DFT results

Ba3Cu2O5 (P2221) by r2SCAN → net magnetic moment μ 0.00 μB per atom
monoclinic ZnHf2O5 (Cc, no. 9) by r2SCAN → net magnetic moment μ 0.00 μB per atom
orthorhombic BaInAlSi (Pmc21, no. 26) by r2SCAN → net magnetic moment μ 0.00 μB per atom
NbCr2C2 (P-3m1) by r2SCAN → net magnetic moment μ 0.00 μB per atom
tetragonal Ag2Se (P4/nmm, no. 129) by r²SCAN+rVV10 → net magnetic moment μ 0.00 μB per atom
tetragonal LiBH4 (P-421m, no. 113) by r2SCAN → net magnetic moment μ 0.00 μB per atom
orthorhombic MgSc2S4 (Pbam, no. 55) by r2SCAN → net magnetic moment μ 0.00 μB per atom
monoclinic CuHgFeS3 (C2, no. 5) by r2SCAN → net magnetic moment μ 0.00 μB per atom